First-principles data

crystal & space group & method & modulus of rigidity (G) [GPa] & Young modulus [GPa] \\
\hline
MgPdIn & F-43m & r²SCAN+rVV10 & 19 & 52 \\
LaMgRh & Pnma, orthorhombic & r2SCAN & 23 & 62 \\
Fe$_2$Ir & I4/mmm, tetragonal & r2SCAN & 103 & 268 \\
Tb$_3$InS & Pnma, orthorhombic & r²SCAN+rVV10 & 40 & 101 \\
SrGeSe2 & P21/c & r²SCAN+rVV10 & 15 & 38 \\
Sc3SnO & Pm-3m & r²SCAN+rVV10 & 35 & 95 \\
Zr$_3$Pd & Cmcm, orthorhombic & r2SCAN & 31 & 86 \\
BaAl4S7 & Pmn21 & r2SCAN & 21 & 52 \\
Nb5Si2As & I4/mcm & r²SCAN+rVV10 & 124 & 309 \\
Cs$_2$NaSb & P6$_3$/mmc, hexagonal & r²SCAN+rVV10 & 8 & 20 \\
TlAgO$_2$ & R$\bar{3}$m, rhombohedral & r²SCAN+rVV10 & 16 & 46 \\
Y$_4$SbTe$_3$ & Cmmm, orthorhombic & r2SCAN & 31 & 80 \\
Y$_3$MgO & Pm$\bar{3}$m, cubic & r2SCAN & 53 & 128 \\
Mg15Si & P-6m2 & r2SCAN & 18 & 47 \\
TmCu4Ag & F-43m & r2SCAN & 47 & 125 \\
HfTaN & P4/nmm, tetragonal & r2SCAN & 123 & 314 \\
BaAl$_2$Ti$_2$O$_8$ & P$\bar{3}$, trigonal & r2SCAN & 29 & 77 \\
Hf$_3$B$_3$C & Cmcm, orthorhombic & r²SCAN+rVV10 & 193 & 454 \\
Mg$_2$MoO$_5$ & C2/m, monoclinic & r2SCAN & 31 & 78 \\
La$_3$MgO & Pm$\bar{3}$m, cubic & r2SCAN & 34 & 86 \\
LuTiSb & I4/mmm, tetragonal & r2SCAN & 49 & 122 \\
NaGeSbTe$_3$ & P3m1, trigonal & r²SCAN+rVV10 & 23 & 58 \\
Nb$_5$V$_2$ & I4/mmm, tetragonal & PBEsol & 23 & 66 \\
Sc$_2$MgSi$_2$ & P4/mbm, tetragonal & r2SCAN & 71 & 169 \\
Y$_2$In & P6$_3$/mmc, hexagonal & r2SCAN & 30 & 76 \\
TaBSe & Cmcm, orthorhombic & r²SCAN+rVV10 & 53 & 131 \\
Ca$_2$AlO$_3$I & P4/nmm, tetragonal & r2SCAN & 29 & 71 \\
NaTa3O8 & C2/c & r2SCAN & 65 & 166 \\
Zr$_8$C$_4$O$_3$ & R$\bar{3}$m, rhombohedral & r2SCAN & 119 & 298 \\
U$_2$Au$_3$Ga & C2/c, monoclinic & r2SCAN & 33 & 88 \\
Y4TlS2 & Cmcm & r2SCAN & 40 & 102 \\
Zn(NH$_3$)CO$_3$ & Pna2$_1$, orthorhombic & r²SCAN+rVV10 & 10 & 27 \\